Simulation summary

* tetragonal Ag₂CoSnS₄ in I4̄2m: hybrid DFT (HSE06) calculated bandgap 1.54 eV